Computed values

Within LAK on r2SCAN geometries, a Zn atom (bonded to 3 O and 1 H; to 4 O without the defect; 1.67 Å from the defect) at interstitial H (charge -1; as H on metal; nearest metals Zn at 1.6 Å, Zn at 1.7 Å, In at 2.9 Å, In at 3.3 Å and Zn at 3.6 Å) in a-InZnO (In:Zn = 2:1) (remark: such values missed their lab check; a learned potential made the glass; usually not the lowest form at this charge; includes a lasting rearrangement of the glass) is found to have a ⁶⁷Zn NQCC (C_Q) of -11.0 MHz.
fluorine diffusion along the CSL heterointerface of Cu(111) and N-terminated TaN(0001) in the WC structure (matched at 4:3 surface cells, rotated by 30°, TaN strained by -0.6% and -0.6%) was studied in RPBE (remark: the same calculation in r2SCAN missed its lab check; an idealized interface), where its energy penalty for substitutional occupancy by F relative to its most stable state there equals 0.00 eV and its energy of the F_Cu–v_Cu pair above the most favourable F configuration there equals 0.08 eV.
Within r2SCAN meta-GGA, a pair made of a substitutional lithium impurity at the magnesium site and an oxygen monovacancy in MgO (charge -1, atom: Mg with 5 O at 2.11 to 2.12 Å, 2.1 Å from the defect) (remark: leaves out electrons in basins with no nucleus) is found to have a ground-state Bader charge of Mg of 1.62 e and a Δq_Bader(Mg) relative to the pristine bulk of -0.05 e.
the elementary step Si2H6(ad) → SiH3SiH2(ad) + H(ad) on acac-modified Ir(211) (ligand density 1.6 nm⁻²) (1.82 nm² cell, acac: acetylacetonate) was studied in optB88-vdW//rev-vdW-DF2 (remark: the same calculation in rev-vdW-DF2 missed its lab check on clean surfaces' barriers; the layer has a lower arrangement that the search missed; the search may have missed a lower arrangement of the layer; the saddle is mainly another motion than the bond's breaking; a reactant or product has no intact minimum), where its energy of the activated complex relative to the reactant in the gas phase equals -0.61 eV.
Within r2SCAN with semicore states, a Ga atom (bonded to 4 O at 1.78 to 1.95 Å) in a-InGaO (In:Ga = 1:5) (defect-free, quenched sample 6) (remark: such values missed their lab check; a learned potential made the glass) is found to have a ⁷¹Ga quadrupole coupling C_Q (eQV_zz/h) of 23.3 MHz.
the reaction AlI3* + CuCl* → AlClI3* + Cu* on Al/Cu-terminated η2-CuAl(001) (axes b < c < a) was studied in optB88-vdW//rev-vdW-DF2 (remark: the same calculation in rev-vdW-DF2 missed its lab check; the barrier may be too low, as DFT didn't follow the whole path), where its activation energy relative to the separately adsorbed reactants equals 0.35 eV.
the reaction Ru(acac)2(CO)2* → Ru(CH3C(O)CC(CH3)O)(acac)(CO)2* + H* on Al-terminated RuAl(100) precovered with 4.3 C2H5 per nm² (1.61 nm² cell, acac: acetylacetonate) was studied in harmonic transition-state theory on rev-vdW-DF2 (remark: this method missed its lab check on clean surfaces' barriers; may be too fast, as any rise to the separated fragments isn't counted), where its lg(k_fwd/s⁻¹) at 200 °C equals 9.9, its lg(k_fwd/s⁻¹) at 300 °C equals 10.5 and its lg(k_fwd/s⁻¹) at 400 °C equals 10.9.
A Ga atom (bonded to 5 O; 2.94 Å from the defect) at an O vacancy with one H 2.3 Å away (charge -1; as H on metal; the missing O was bonded to 2 In and 1 Zn; the metals nearest to the vacant site are In at 1.6 Å, In at 1.8 Å, Zn at 2.3 Å, Zn at 2.8 Å and Zn at 3.3 Å) in a-In–Ga–Zn–O with cation ratio In:Ga:Zn = 2:1:2 was studied in HSE06 on r2SCAN geometries (remark: such values missed their lab check; a learned potential made the glass; metals trap two of the electrons, and in HSE06 such forms are almost never as stable as charge +1), where its ⁷¹Ga quadrupole coupling C_Q (eQV_zz/h) equals -21.0 MHz.
Within harmonic transition-state theory on rev-vdW-DF2, the reaction Ti(CH3)2Cp2* → Ti(CH3)Cp2* + CH3* on Si/Ti-terminated Ti5Si3(0001) (remark: this method missed its lab check on barriers; the program warned about an electronic state) is found to have a lg(k_fwd/s⁻¹) at 200 °C of 4.1, a lg(k_fwd/s⁻¹) at 300 °C of 5.5, a lg(k_fwd/s⁻¹) at 400 °C of 6.5 and a log₁₀ of the surface reaction probability per collision from the gas phase at 300 °C of 0.0.
the product complex of the gas-phase abstraction Si(OCH3)4 + F → Si(OCH2)(OCH3)3 + HF (doublet) was studied in r2SCAN-D4//ωB97X-D3(BJ) (remark: not checked against measurements), where its H_rel (298 K, separated reactants as zero) equals -207.3 kJ/mol.
Within DD-r2SCAN, a pair made of a substitutional nitrogen impurity at the oxygen site and a substitutional sodium impurity at the zinc site in ZnO (in its lowest form at each charge) (remark: not checked against measurements) is found to have a lowest principal elastic dipole moment at charge +2 and EF = Ev (positive sign: defect expands the lattice) of 21.7 eV, a middle principal elastic dipole moment at charge +2, Fermi level at VBM (sign convention: positive expands the crystal) of 23.4 eV and a P_max(q = +2, EF = E_VBM), largest eigenvalue of the elastic dipole tensor (positive = expansion) of 27.9 eV.
Within optB86b-vdW, monolayer PtSe2 on a polar monolayer of α-In2Se3-type In2Te3 (2×2 on √3×√3 cells, rotated by 30°, the polar layer strained to fit, the polar layer's dipole away from PtSe2, which lies on its sixfold side) (remark: not checked against measurements) is found to have a conduction band offset of PtSe2 relative to the polar layer of 0.557 eV and an E_CBM(PtSe2) − E_vac(below the polar layer) of -3.547 eV.